Simulation summary

## magnesium- and zirconium-codoped wurtzite Al₀.₇₅Sc₀.₂₅N, with 8.33% and 8.33% of cation sites occupied, respectively, fully relaxed, single Al₂₈Sc₁₂Zr₄Mg₄N₄₈ SQS
HSE06 results
remark: the same calculation in r2SCAN+rVV10 missed its lab check
kt²: 25.0 %

## boron-doped wurtzite GaN (4.17% of cation sites), (0001) film, +1% epitaxial strain, one Ga₄₆B₂N₄₈ SQS supercell
r²SCAN+rVV10 results
remark: not checked against measurements
kt²: 1.9 %

## wurtzite AlN with 8.33% of the anions replaced by As, Al₄₈N₄₄As₄ supercell, zero stress
r²SCAN results
remark: the same calculation in r2SCAN+rVV10 missed its lab check
kt²: 5.0 %

## wz-Zn₀.₆₇Mg₀.₃₃O with Zr and compensating vacancies on 4.17% and 4.17% of the cation lattice sites, respectively, fully relaxed, single Zn₂₈Mg₁₆Zr₂O₄₈ SQS
PBEsol results
remark: not checked against measurements
kt²: 15.8 %